DFT results

triclinic Cu2PuCl8 [P-1] was studied in r2SCAN+rVV10 shifted to the HSE06 gap, where its long-wavelength refractive index equals 2.05, its clamped-ion dielectric permittivity ε(∞) equals 4.19, its refractive index n (λ = 589 nm) equals 2.24, its Δn(λ → ∞) equals 0.326, its birefringence Δn at 589 nm equals 0.490 and its energy at which direct absorption first reaches 1 per micrometre equals 2.31 eV.
cubic Pb2Pm2O7 [Fd-3m] was studied in r2SCAN shifted to the HSE06 gap (remark: 4f levels left out), where its long-wavelength refractive index equals 2.18, its clamped-ion dielectric permittivity ε(∞) equals 4.74, its refractive index n (λ = 589 nm) equals 2.28, its energy at which direct absorption first reaches 1 per micrometre equals 2.92 eV, its calculated onset–gap separation (E_onset − E_gap) equals 0.70 eV and its energy at which direct absorption first reaches 10 per micrometre equals 3.47 eV.